Within ωB97X-D3(BJ), the transition state of the gas-phase ligand exchange Ti(CH3)Cl3 + SiH3N(CH3)2 → Ti(N(CH3)2)(CH3)Cl2 + SiH3Cl (S = 0 pathway) is found to have a magnitude of the imaginary frequency of 112 cm-1 and a total Hirshfeld charge on the first reactant's atoms of -0.06 e.
the transition state for the gas-phase ligand-exchange reaction SiBr4 + AlI3 → SiBr3I + AlBrI2 (S = 0 pathway) was studied in ωB97X-D3(BJ), where its magnitude of the imaginary frequency equals 54 cm-1 and its total Hirshfeld charge on the first reactant's atoms equals 0.02 e.
the OAT transition state for Ru(CO)3 + N2O giving RuO(CO)3 + N2 in the gas phase (S = 0 pathway) was studied in ωB97X-D3(BJ) (remark: spin-contaminated), where its magnitude of the imaginary frequency equals 616 cm-1, its Ru-N distance (additional bond between the two reactants) equals 2.17 Å, its Ru-N Mayer bond order (additional bond between the two reactants) equals 0.33, its total Hirshfeld charge on the first reactant's atoms equals 0.34 e and its magnitude of the net spin population on the first reactant's atoms equals 0.74.
Within ωB97X-D3(BJ), the transition state for the gas-phase ligand-exchange reaction SiHCl3 + SiF4 → SiCl3F + SiHF3 (S = 0 pathway) is found to have a magnitude of the imaginary frequency of 134 cm-1, a Si-Si distance (additional bond between the two reactants) of 2.75 Å, a Si-Si Mayer bond order (additional bond between the two reactants) of 0.23 and a total Hirshfeld charge on the first reactant's atoms of 0.08 e.
the transition state of the gas-phase ligand exchange VCl4 + SiH3N(CH3)2 → V(N(CH3)2)Cl3 + SiH3Cl (on the doublet potential energy surface) was studied in ωB97X-D3(BJ), where its magnitude of the imaginary frequency equals 213 cm-1, its total Hirshfeld charge on the first reactant's atoms equals -0.12 e and its net spin population on the first reactant's atoms equals 1.01.
Within ωB97X-D3(BJ), the transition state of the gas-phase protolysis TaH3Cp2 + CH3SH → TaH2(CH3S)Cp2 + H2 (S = 0 pathway) is found to have a magnitude of the imaginary frequency of 339 cm-1, a Ta-H distance (additional bond between the two reactants) of 2.07 Å, a Ta-H Mayer bond order (additional bond between the two reactants) of 0.22 and a total Hirshfeld charge on the first reactant's atoms of 0.19 e.
the transition state of the gas-phase addition MoO2(acac)2 + SiH4 → Mo(SiH3O)(acac)2(OH) (singlet path; acac: acetylacetonate) was studied in ωB97X-V, where its magnitude of the imaginary frequency equals 1350 cm-1, its Mo-Si distance (additional bond between the two reactants) equals 3.34 Å, its Mo-Si Mayer bond order (additional bond between the two reactants) equals 0.25, its Mo-H distance (additional bond between the two reactants) equals 2.41 Å, its Mo-H Mayer bond order (additional bond between the two reactants) equals 0.13 and its total Hirshfeld charge on the first reactant's atoms equals 0.07 e.
the transition state for the insertion reaction RhH(CO)4 + SiF2 → Rh(SiHF2)(CO)4 in the gas phase (S = 0 pathway) was studied in ωB97X-D3(BJ), where its magnitude of the imaginary frequency equals 340 cm-1, its C-Si distance (additional bond between the two reactants) equals 2.15 Å, its C-Si Mayer bond order (additional bond between the two reactants) equals 0.65, its O-Si distance (additional bond between the two reactants) equals 3.01 Å, its O-Si Mayer bond order (additional bond between the two reactants) equals 0.12 and its total Hirshfeld charge on the first reactant's atoms equals 0.06 e.
Within ωB97X-D3(BJ), the transition state of the gas-phase ligand exchange GeH3Cl + BH3 → GeH4 + BH2Cl (singlet path) is found to have a magnitude of the imaginary frequency of 344 cm-1, a Ge-B distance (additional bond between the two reactants) of 2.47 Å, a Ge-B Mayer bond order (additional bond between the two reactants) of 0.23 and a total Hirshfeld charge on the first reactant's atoms of 0.21 e.
Within ωB97X-D3(BJ), the transition state of the gas-phase ligand exchange PtCl2(CO)2 + Al(C2H5)3 → Pt(C2H5)Cl(CO)2 + Al(C2H5)2Cl (singlet path) is found to have a magnitude of the imaginary frequency of 156 cm-1 and a total Hirshfeld charge on the first reactant's atoms of 0.25 e.
the gas-phase protonolysis TS for Si(CH3)2(OCH3)2 + CH3OH → Si(CH3)(OCH3)3 + CH4 (S = 0 pathway) was studied in ωB97X-D3(BJ), where its magnitude of the imaginary frequency equals 1040 cm-1, its Si-H distance (additional bond between the two reactants) equals 1.90 Å, its Si-H Mayer bond order (additional bond between the two reactants) equals 0.12 and its total Hirshfeld charge on the first reactant's atoms equals -0.13 e.
Within ωB97X-D3(BJ), the transition state of the gas-phase abstraction V(N(CH3)2)4 + CH3 → V(CH3NCH2)(N(CH3)2)3 + CH4 (reaction in the triplet state) is found to have a magnitude of the imaginary frequency of 1441 cm-1, a total Hirshfeld charge on the first reactant's atoms of 0.05 e and a net spin population on the first reactant's atoms of 1.44.
the transition state of the gas-phase oxidative addition CoCl2 + SiH2Cl2 → Co(SiH2Cl)Cl3 (sextet path) was studied in ωB97X-D3(BJ), where its magnitude of the imaginary frequency equals 50 cm-1, its total Hirshfeld charge on the first reactant's atoms equals -0.08 e and its net spin population on the first reactant's atoms equals 4.68.
the gas-phase protonolysis TS for TaI5 + CH3CH2OH → Ta(CH3CH2O)I4 + HI (S = 0 pathway) was studied in ωB97X-D3(BJ), where its magnitude of the imaginary frequency equals 896 cm-1 and its total Hirshfeld charge on the first reactant's atoms equals -0.04 e.
the transition state of the gas-phase silylation CoCl2 + SiH2Cl2 → Co(SiHCl2)Cl + HCl (quartet path) was studied in ωB97X-D3(BJ), where its magnitude of the imaginary frequency equals 43 cm-1, its Co-Cl distance (additional bond between the two reactants) equals 2.31 Å, its Co-Cl Mayer bond order (additional bond between the two reactants) equals 0.55, its total Hirshfeld charge on the first reactant's atoms equals 0.04 e and its net spin population on the first reactant's atoms equals 2.85.
Within ωB97X-D3(BJ), the transition state of the gas-phase ligand exchange MoCp2Cl2 + SiH3N(CH3)2 → Mo(N(CH3)2)Cp2Cl + SiH3Cl (step 1 of the 2-step path with 2S+1 = 1) is found to have a magnitude of the imaginary frequency of 148 cm-1 and a total Hirshfeld charge on the first reactant's atoms of 0.14 e.
Within ωB97X-D3(BJ), the transition state of the gas-phase protolysis Rh(EtCp)(CO)2 + PH3 → Rh(PH2)(CO)2 + EtCpH (singlet path; EtCpH: 1-ethylcyclopentadiene) is found to have a magnitude of the imaginary frequency of 1183 cm-1, a C-P distance (additional bond between the two reactants) of 2.85 Å, a C-P Mayer bond order (additional bond between the two reactants) of 0.12 and a total Hirshfeld charge on the first reactant's atoms of -0.04 e.
Within ωB97X-D3(BJ), the transition state of the gas-phase abstraction Sb(N(CH3)2)3 + H → Sb(CH3NCH2)(N(CH3)2)2 + H2 (on the doublet potential energy surface) is found to have a magnitude of the imaginary frequency of 1052 cm-1, a total Hirshfeld charge on the first reactant's atoms of 0.07 e and a net spin population on the first reactant's atoms of 0.49.
the transition state of the gas-phase silylation Ir(acac)(cod) + SiH2Cl2 → Ir(SiHCl2)(cod) + Hacac (singlet path, step 1 of 2; Hacac: acetylacetone (enol), acac: acetylacetonate, cod: 1,5-cyclooctadiene) was studied in ωB97X-D3(BJ), where its magnitude of the imaginary frequency equals 86 cm-1, its Ir-H distance (additional bond between the two reactants) equals 2.09 Å, its Ir-H Mayer bond order (additional bond between the two reactants) equals 0.12 and its total Hirshfeld charge on the first reactant's atoms equals 0.06 e.
Within ωB97X-D3(BJ), the gas-phase protonolysis TS for SiF4 + CH3SH → SiF3SCH3 + HF (S = 0 pathway) is found to have a magnitude of the imaginary frequency of 910 cm-1 and a total Hirshfeld charge on the first reactant's atoms of -0.29 e.
Within ωB97X-D3(BJ), the gas-phase protonolysis TS for SiCl3F + HCl → SiCl4 + HF (S = 0 pathway) is found to have a magnitude of the imaginary frequency of 745 cm-1 and a total Hirshfeld charge on the first reactant's atoms of -0.13 e.
Within ωB97X-D3(BJ), the transition state for gas-phase oxidative addition of HBr to Pt(CH3)2(CO)2 to give PtH(CH3)2Br(CO)2 (S = 0 pathway) is found to have a magnitude of the imaginary frequency of 580 cm-1 and a total Hirshfeld charge on the first reactant's atoms of 0.18 e.
the transition state for the gas-phase ligand-exchange reaction GeCl3CH3 + Al(CH3)3 → GeCl2(CH3)2 + Al(CH3)2Cl (S = 0 pathway) was studied in ωB97X-D3(BJ), where its magnitude of the imaginary frequency equals 117 cm-1 and its total Hirshfeld charge on the first reactant's atoms equals 0.01 e.
the transition state for protolytic elimination of HBr from NbBr5 + (CH3)2NNH2 to form Nb(CH3N(CH3)NH)Br4 in the gas phase (S = 0 pathway) was studied in ωB97X-D3(BJ), where its magnitude of the imaginary frequency equals 856 cm-1 and its total Hirshfeld charge on the first reactant's atoms equals -0.25 e.